Computed values

We ran PBEsol on HSE06 geometries on the Zn_Al–Y_Al center in α-alumina (charge +1, spin 1, about C1 symmetry, nucleus: O with 3 Al at 1.89 to 2.11 Å, with the most spin) and found that its ¹⁷O Fermi contact term is -12.1 MHz, its ¹⁷O anisotropic HFCC A_aniso (A∥ = A_iso + 2A_aniso) is -40.1 MHz, its electric quadrupole interaction constant eQV_zz/h of O-17 is -7.53 MHz and its N↑ − N↓ in the atom's Voronoi cell is 0.518 electrons. We ran PBEsol on HSE06 geometries on the Zr_Hf–Si_Hf center in monoclinic hafnium oxide (charge -1, spin 1/2, about C1 symmetry, nucleus: O with 1 Si at 1.67 Å and 2 Hf at 2.10 to 2.18 Å, 1.67 Å from the atom with the most spin) and found that its ¹⁷O Fermi contact term is -46.4 MHz, its ¹⁷O anisotropic HFCC A_aniso (A∥ = A_iso + 2A_aniso) is -8.67 MHz, its electric quadrupole interaction constant eQV_zz/h of O-17 is -2.69 MHz and its N↑ − N↓ in the atom's Voronoi cell is 0.054 electrons. We ran DD-PBE0 on HSE06 geometries on the Ga_Zr–Cl_O center in monoclinic zirconia [P21/c] (charge +1, spin 1/2, on the O site with 3 Zr at a mean 2.09 Å, about C1 symmetry, nucleus: O with 2 Zr at 2.05 to 2.11 Å and 1 O at 2.26 Å, with the most spin) (remark: this charge is never the stable one) and found that its ¹⁷O Fermi contact term is -48.2 MHz, its ¹⁷O anisotropic HFCC A_aniso (A∥ = A_iso + 2A_aniso) is -98.0 MHz, its electric quadrupole interaction constant eQV_zz/h of O-17 is -10.9 MHz and its N↑ − N↓ in the atom's Voronoi cell is 0.626 electrons. When the O_i–Ta_Hf center in ordered Hf0.5Zr0.5O2 [Pc] (polar orthorhombic phase, Hf and Zr in alternate (001) planes, charge -2, spin 1/2, about C1 symmetry, nucleus: O with 2 Zr at 2.07 to 2.17 Å, 1 Hf at 2.08 Å and 1 Ta at 2.65 Å, 2.65 Å from the atom with the most spin) is calculated with r2SCAN on HSE06 geometries (remark: in a test radical the isotropic part was over 25% off the all-electron value), the ¹⁷O Fermi contact term is -5.04 MHz and the ¹⁷O anisotropic HFCC A_aniso (A∥ = A_iso + 2A_aniso) is -0.57 MHz.